When Nb₆AlSb in Pm-3, cubic (+1.5% uniaxial strain along [111]) is calculated with GGA-PBE, the volume is 18.1 Å³/atom.
When Ni₃Zn in Pm-3m, cubic is calculated with MACE-MPA-0 (machine-learned potential), the volume is 11.5 Å³/atom.
When CsPbCl₂Br in P4/mmm, tetragonal (+1.2% biaxial strain in the (100) plane) is calculated with GGA-PBE, the lattice constant c is 6.105 Å, the density is 4.027 g/cm³, the mean distance to the nearest neighbour is 3.148 Å, the shortest distance from Cs to its first shell of neighbours is 4.072 Å, the longest distance from Cs to its first shell of neighbours is 4.212 Å and the strain normal to the (100) plane is -0.373 %.
We ran GGA-PBE on Mn6TaPtN2 in P4/mmm (on the lattice of Mn6RuPtN2) (remark: doubtful) and found that its magnetic moment is 1.10 μB/atom.